Simulation summary

Boltzmann equation in the hybrid HSE06 gives ScCuSrS3 [Cmcm] a coherence fraction κC/κL at room temperature (HSE06, BTE) of 7.85 %, a ratio of κL along the most conductive direction to that along the least conductive at room temperature (Boltzmann transport, HSE06) of 2.15, a lattice thermal conductivity along the least conductive direction at room temperature (BTE, HSE06) of 1.80 W m-1 K-1, a HSE06 mean relative line width of the phonon modes at room temperature from the Peierls-Boltzmann equation of 2.79 % and a HSE06 lattice thermal conductivity κ_lat at room temperature, averaged over x, y and z of 2.52 W m-1 K-1. r²SCAN predicts that Sn4Ni2Co [C2/m] has an incompressibility of 116 GPa. Boltzmann equation in the hybrid HSE06 gives UFeSr2O6 [P21/c] (temperature: 300) a HSE06 mean relative line width of the phonon modes at room temperature from the Peierls-Boltzmann equation of 3.61 % and a coherence fraction κC/κL at room temperature (HSE06, BTE) of 17.49 %. derived from AMSET without the carriers' screening of phonons (r2SCAN's bands fitted to HSE06's, with spin-orbit coupling), and from the phonons' Boltzmann equation (r2SCAN+rVV10) predicts that Sn2Ba3P4 [P21/c] has a ZT_max (p-type, T = 900 K, κph scaled from 300 K) of 0.259. When As2Te2Se (amorphous) is measured, the optical gap is 1.2 eV (absorption gap extrapolated to 0 K). HSE06 gives As2Te2Se [R-3m] a calculated minimum direct energy gap of 0.92 eV and a calculated energy gap including spin-orbit interaction of 0.64 eV. Boltzmann transport at a constant relaxation time (r2SCAN's bands fitted to HSE06's, with spin-orbit coupling) gives SnBi4Te7 [P-3m1] (temperature: 600, bands: hse06, doping: 20) a Seebeck coefficient at 600 K and a hole concentration of 10²⁰ cm⁻³ in the constant relaxation time approximation of 135 uV/K, a hole m*_cond at p = 10²⁰ cm⁻³ and 600 K of 0.20 m_0, a p-type Fermi surface complexity factor Nv*K* at 10²⁰ cm⁻³ and 600 K of 5.4, a power factor S²σ at optimal hole doping at 600 K for a relaxation time of 10 fs of 26.2 μW/(cm K²), a peak thermoelectric power factor (PF) for holes along the most favourable axis at 600 K with a constant relaxation time of 10 fs of 29.0 μW/(cm K²) and a thermoelectric power factor (PF) anisotropy ratio, best/worst axis, with hole doping optimised for the best axis (T = 600 K) of 1.4. r²SCAN predicts that Nb5BaO8 [P4/m] has a ΔHf of -2.72 eV/atom. Eliashberg theory (on r2SCAN's linear response, with PBEsol's spin-orbit correction) predicts that Ta3Te2 [I4/mmm] has a Sommerfeld coefficient γ (r2SCAN, SOC-corrected where applicable) of 9.43 mJ/(mol K²), an anisotropic Eliashberg Tc with the r2SCAN functional (incl. SOC correction, if any) of 1.8 K, a λe-ph of 0.55, an isotropic Eliashberg Tc of 1.4 K, an intrinsic London penetration depth from r²SCAN, with any correction for spin-orbit coupling of 63 nm and a coherence length ξ of the defect-free superconductor from r2SCAN, with any correction for spin-orbit interaction of 319 nm. r²SCAN predicts that the (100) surface of Ni7PdSi8 [P-1] (no spin) has a surface formation energy of 1.77 J/m². HSE06 gives Zn2GeTe4 [I-42m] a calculated band gap Eg of 1.12 eV. r2SCAN+U gives the (301) surface plane of ScLiGeO4 [Pnma] a surface formation energy of 1.23 J/m². r2SCAN+rVV10, from the elastic constants gives CdAg2SiTe4 [I-42m] a polycrystalline longitudinal sound velocity of 3.38 km/s, a S-wave velocity VS of the polycrystalline aggregate of 1.55 km/s and a Debye temperature (TD) derived from the elastic tensor of 164 K. Boltzmann equation in r2SCAN+rVV10 gives InCdAsS [R3m] a fraction of the phonon thermal conductivity carried by interband tunneling at room temperature (r2SCAN BTE) of 1.00 %, a ratio of largest to smallest principal lattice thermal conductivity at room temperature from the phonon Boltzmann equation at the r²SCAN level of 1.00, a minimum principal component of κph(300 K) from the BTE at the r²SCAN level of 12.68 W m-1 K-1, an average relative linewidth ⟨Γ/ω⟩ at room temperature from the r2SCAN phonon Boltzmann equation of 1.10 % and a direction-averaged lattice thermal conductivity κL at room temperature from dispersion-corrected r2SCAN of 12.7 W m-1 K-1. Boltzmann equation in r2SCAN gives MgZr(BO3)2 [R-3] a fraction of the phonon thermal conductivity carried by interband tunneling at room temperature (r2SCAN BTE) of 3.16 %, a maximum-to-minimum directional phonon thermal conductivity ratio at room temperature from the r²SCAN functional of 1.28, a lowest directional κL at room temperature (r2SCAN) of 7.77 W m-1 K-1, a mean fractional phonon linewidth ⟨Γ/ω⟩ at room temperature from r²SCAN of 1.2 % and an average lattice thermal conductivity at room temperature from the Boltzmann transport equation with r2SCAN of 9.21 W m-1 K-1. phonons alone in PBEsol, with the spins held in order, at 300 K gives inverse Heusler RuMn2Si [F-43m] an electron-phonon resistivity ρe-ph at room temperature of 26.19 μΩ-cm. HSE06 gives Zn5In2Te8 [C2] a magnetic moment of 0.00 Bohr magnetons per atom. r2SCAN+rVV10 predicts that InAsSe [P-1] has an incompressibility of 32 GPa. HSE06 gives SmIO5 [C2/c] a ΔHf of -1.42 eV/atom. r2SCAN+rVV10 predicts that KPd2In3 [Cmcm] has a magnetic moment of 0.00 Bohr magnetons per atom. r2SCAN+rVV10 predicts that SrReN3 [Pbcm] has a magnetic moment of 0.00 Bohr magnetons per atom. r2SCAN+rVV10 gives In2TeSe4 [I4/m] a κL along a at room temperature (BTE, r2SCAN) of 2.94 W m-1 K-1, a κ_lat,b (300 K, BTE, r2SCAN) of 2.94 W m-1 K-1, a lattice thermal conductivity κL in the c direction at room temperature from the phonon BTE with the r2SCAN functional of 3.85 W m-1 K-1, a mean free path above which phonons carry half of the heat at room temperature (Boltzmann transport, r²SCAN) of 49.9 nm, an average LTC at room temperature excluding isotope scattering, from r2SCAN Boltzmann transport calculations of 3.28 W m-1 K-1 and a Γ_4ph/Γ_total of heat-carrying phonons at room temperature (r2SCAN, BTE) of 12.0 %. Boltzmann equation in r2SCAN+U predicts that Mo2Si4O23P4 [P-1] (remark: without scattering by spins) has a lattice thermal conductivity anisotropy κ_max/κ_min at room temperature (r2SCAN+U, BTE) of 2.48, a lowest directional κL at room temperature (r2SCAN+U, phonon BTE) of 1.18 W m-1 K-1 and a r2SCAN+U direction-averaged lattice thermal conductivity κL at room temperature of 1.90 W m-1 K-1. r²SCAN gives corundum-type Nb2Mg4O9 a κL along a at room temperature (BTE, r2SCAN) of 7.44 W m-1 K-1, a κ_lat,b (300 K, BTE, r2SCAN) of 7.44 W m-1 K-1, a lattice thermal conductivity κL in the c direction at room temperature from the phonon BTE with the r2SCAN functional of 7.96 W m-1 K-1, a mean free path above which phonons carry half of the heat at room temperature (Boltzmann transport, r²SCAN) of 49.0 nm, an average LTC at room temperature excluding isotope scattering, from r2SCAN Boltzmann transport calculations of 7.69 W m-1 K-1 and a Γ_4ph/Γ_total of heat-carrying phonons at room temperature (r2SCAN, BTE) of 4.6 %. r²SCAN predicts that IrMn3Hf2 [R-3m] has a ρ of 12.40 g/cc, an energy relative to competing phases of -43 meV per atom, a cohesion energy of 5.41 eV/atom and a density of states at the Fermi level of 0.72 per eV per atom.